Simulation summary

NiCu4Ag4 (space group No. 139) by PBEsol (remark: without LO-TO splitting) -> highest phonon wavenumber at q = 0 (without LO–TO splitting) 220 cm-1
PbZn2S3 (space group No. 156) by MACE-MPA-0 (machine-learned potential) (remark: without LO-TO splitting) -> highest phonon wavenumber at q = 0 (without LO–TO splitting) 304 cm-1